Calculated properties

r2SCAN predicts that Li₃Pd₂H₃ (P6₃/mmc) has a volume of 10.9 Å³/atom.